Calculated properties

strained cells' stresses (r2SCAN) predicts that LuAgMgTe3 (R3m) has a longitudinal elastic constant cl (input to AMSET) of 63 GPa.

strained cells' stresses (r2SCAN+rVV10) predicts that Mg₃AsP (#156) (temperature: 900, bands: hse06, carriers: electrons, doping: 19) has a longitudinal elastic constant cl (input to AMSET) of 101 GPa.

strained cells' stresses (r2SCAN+rVV10) gives alpha-tin monoselenide (temperature: 600, bands: hse06, carriers: electrons, doping: 19) a longitudinal elastic constant cl (input to AMSET) of 62 GPa.

strained cells' stresses (r2SCAN+rVV10) predicts that RuInGa₂ (#14) (temperature: 300, bands: hse06, carriers: holes, doping: 19) has a longitudinal elastic constant cl (input to AMSET) of 203 GPa.

strained cells' stresses (r2SCAN+rVV10) gives CdSbAs (#24) (temperature: 600, bands: hse06, carriers: holes, doping: 19) a longitudinal elastic constant cl (input to AMSET) of 67 GPa.

strained cells' stresses (r2SCAN) predicts that LaBi₃Te₆ (#12) (temperature: 900, bands: hse06, carriers: electrons, doping: 19) has a longitudinal elastic constant cl (input to AMSET) of 47 GPa.

strained cells' stresses (r2SCAN+rVV10) predicts that stannite-type Cu₂HgSiTe₄ (temperature: 600, bands: hse06, carriers: electrons, doping: 19) has a longitudinal elastic constant cl (input to AMSET) of 89 GPa.

strained cells' stresses (r2SCAN+rVV10) gives BaSe2 (C2221) (temperature: 600, bands: hse06, carriers: electrons, doping: 19) a longitudinal elastic constant cl (input to AMSET) of 52 GPa.

strained cells' stresses (r2SCAN) gives ordered Mg₀.₇₅Zn₀.₂₅O (#221) a longitudinal elastic constant cl (input to AMSET) of 331 GPa.

strained cells' stresses (r2SCAN+rVV10) gives In4Te2S (Pnnm) (temperature: 300, bands: hse06, carriers: electrons, doping: 19) a longitudinal elastic constant cl (input to AMSET) of 48 GPa.

strained cells' stresses (r2SCAN+rVV10) predicts that magnesium antimonide (#122) (temperature: 300, bands: hse06, carriers: electrons, doping: 19) has a longitudinal elastic constant cl (input to AMSET) of 71 GPa.

strained cells' stresses (r2SCAN) gives TlCuHfS₃ (#11) (temperature: 900, bands: hse06, carriers: electrons, doping: 19) a longitudinal elastic constant cl (input to AMSET) of 78 GPa.

r2SCAN meta-GGA gives CuAu₂TaTe₄ (#111) (temperature: 600, carriers: electrons, doping: 19) a longitudinal elastic constant cl (input to AMSET) of 57 GPa.

strained cells' stresses (r2SCAN+rVV10) gives RhIrS₃ (#148) (temperature: 600, carriers: electrons, doping: 19) a longitudinal elastic constant cl (input to AMSET) of 290 GPa.

strained cells' stresses (r2SCAN) gives Ag₂InAlTe₄ (#82) (temperature: 900, bands: hse06, carriers: electrons, doping: 19) a longitudinal elastic constant cl (input to AMSET) of 65 GPa.

strained cells' stresses (r2SCAN) predicts that beryllium hydride (#136) (temperature: 300, bands: hse06, carriers: electrons, doping: 19) has a longitudinal elastic constant cl (input to AMSET) of 180 GPa.